Calculated properties

Task: estimate the r2SCAN result for TaCoGa2 (space group P4/mmm).
Answer: spectral position of the reflectivity minimum 400 nm and dip reflectance 42 %

Q: What does r2SCAN give for ordered ScSb₀.₇₅As₀.₂₅ (space group Cmmm)?
A: The spectral position of the reflectivity minimum is 540 nm and the dip reflectance is 41 %.

Q: What does r2SCAN give for Yb₂MnS₄ thiospinel?
A: The spectral position of the reflectivity minimum is 580 nm and the dip reflectance is 10 %.

Q: What does r2SCAN give for Zr₂Nb₃W (space group R3̄m)?
A: The spectral position of the reflectivity minimum is 700 nm and the dip reflectance is 59 %.

Task: estimate the r2SCAN result for Ba₂MgIn₄Sn₃ (space group P4̄m2).
Answer: spectral position of the reflectivity minimum 520 nm and dip reflectance 58 %

Task: estimate the r2SCAN result for Ti6Nb2Al (space group C2/m).
Answer: spectral position of the reflectivity minimum 400 nm and dip reflectance 53 %

Q: What does r2SCAN give for Cu3FeS8 (space group R-3)?
A: The spectral position of the reflectivity minimum is 520 nm and the dip reflectance is 26 %.

Q: What does r2SCAN give for ScTiNiCu (space group F-43m)?
A: The spectral position of the reflectivity minimum is 550 nm and the dip reflectance is 33 %.